Simulation summary

crystal; system; theory; remark; result
amorphous InGaZnO4 (cooled at 3 K/ps); "O atom (bonded to 1 Ga and 2 Zn; 3.89 Å from the defect) at an O vacancy holding two H (charge +2; as one H on metal and a hydroxyl; the missing O was bonded to 2 In and 1 Ga; nearest metals Ga at 1.9 Å, In at 2.0 Å, In at 2.3 Å, Ga at 3.3 Å and Zn at 3.6 Å)"; HSE06 on r2SCAN geometries; "such values missed their lab check; a learned potential made the glass"; oxygen-17 quadrupolar coupling C_Q 5.94 MHz
amorphous In-Zn-O with In:Zn = 2:1; "O atom (bonded to 4 In; 3.16 Å from the defect) at an O vacancy (charge +2; the missing O was bonded to 4 In; nearest metals In at 2.0 Å, In at 2.1 Å, In at 2.3 Å, In at 2.6 Å and In at 3.4 Å)"; r²SCAN; "such values missed their lab check; a learned potential made the glass"; "oxygen-17 quadrupolar coupling C_Q -2.16 MHz; electric-field-gradient (EFG) asymmetry η 0.54"
amorphous InGaZnO_x (In/Ga/Zn molar ratio 5/1/3); O atom (bonded to 3 In at 2.07 to 2.12 Å), undefected host, quenched structure no. 4; r²SCAN; "such values missed their lab check; a learned potential made the glass"; "oxygen-17 quadrupolar coupling C_Q 3.75 MHz; electric-field-gradient (EFG) asymmetry η 0.18"
amorphous In-Ga-O with In:Ga = 3:1; "O atom (bonded to 4 In; 3.56 Å from the defect) at interstitial H (charge +1; as a hydroxyl; nearest metals In at 2.6 Å, In at 2.7 Å, In at 2.8 Å, Ga at 2.9 Å and In at 3.5 Å)"; LAK on r2SCAN geometries; "such values missed their lab check; a learned potential made the glass"; oxygen-17 quadrupolar coupling C_Q 2.68 MHz
amorphous InGaZnO_x (In/Ga/Zn molar ratio 3/1/1); "O atom (bonded to 1 In, 1 Ga and 2 Zn; 3.40 Å from the defect) at an O vacancy holding one H (charge +1; as H on metal; the missing O was bonded to 2 In and 1 Zn; nearest metals In at 1.8 Å, Zn at 1.9 Å, In at 2.1 Å, In at 3.3 Å and Zn at 3.4 Å)"; HSE06 on r2SCAN geometries; "such values missed their lab check; a learned potential made the glass; includes a lasting rearrangement of the glass"; oxygen-17 quadrupolar coupling C_Q 1.02 MHz
amorphous InGaZnO_x (In/Ga/Zn molar ratio 1/3/6); "O atom (bonded to 2 In and 1 Zn; 3.02 Å from the defect) at an O vacancy (charge 0; the missing O was bonded to 2 In, 1 Ga and 1 Zn; nearest metals Zn at 1.8 Å, In at 1.8 Å, Ga at 2.3 Å, In at 2.6 Å and Zn at 3.3 Å)"; HSE06 on r2SCAN geometries; "such values missed their lab check; a learned potential made the glass; it may ionize in a larger cell"; oxygen-17 quadrupolar coupling C_Q 3.38 MHz
amorphous Ga-Zn-O with Ga:Zn = 1:1; O atom (bonded to 2 Ga and 1 Zn at 1.84 to 2.00 Å), undefected host, quenched structure no. 1; HSE06 on r2SCAN geometries; "such values missed their lab check; a learned potential made the glass"; oxygen-17 quadrupolar coupling C_Q 5.92 MHz
amorphous InGaZnO_x (In/Ga/Zn molar ratio 2/1/1); "O atom (bonded to 2 In and 1 Ga; 3.85 Å from the defect) at an O vacancy holding one H (charge -1; as H on metal; the missing O was bonded to 1 In, 1 Ga and 1 Zn; nearest metals In at 2.2 Å, In at 2.6 Å, Ga at 3.3 Å, Zn at 3.6 Å and Ga at 3.8 Å)"; LAK on r2SCAN geometries; "such values missed their lab check; a learned potential made the glass; it may ionize in a larger cell; metals trap two of the electrons, and in HSE06 such forms are almost never as stable as charge +1; includes a lasting rearrangement of the glass"; oxygen-17 quadrupolar coupling C_Q 4.54 MHz